First-principles data

r2SCAN+D3(BJ) gives orthorhombic BaBi₄CaMg₄ [Cmme] a CBM effective mass of 0.33 m_0.